Calculated properties

compound & space group & observed & functional & remark & formation energy [eV per atom] \\
\hline
LaBr3 & P63/mmc & LaBr3 (P63/m): formation enthalpy = -218.7 kcal/mol & DFT-PBEsol & - & -2.03 \\
Mg$_2$HfTiIr$_2$Zn$_2$ & P$\bar{4}$m2 & - & DFT-HSE06 & - & -0.52 \\
Y$_4$SeS$_3$ & Cmmm & - & optPBE-vdW & doubtful: it includes the strain energy of another functional's geometry & -2.10 \\
MgSiSbAs & I2$_1$2$_1$2$_1$ & - & DFT-PBEsol & - & -0.13 \\
Mg$_3$Pd$_4$Hg$_2$ & P$\bar{3}$m1 & - & vdW-DF-cx & doubtful: it includes the strain energy of another functional's geometry & -0.57 \\
Sc$_5$As$_4$S & I4/mmm & - & DFT-r2SCAN & - & -1.74 \\
Zr4TiNbN6 & Amm2 & - & PET-OMat-S (machine-learned potential) & - & -1.61 \\
C$_2$H$_4$FNS & P$\bar{1}$ & - & mBEEF & doubtful: it includes the strain energy of another functional's geometry & -0.39 \\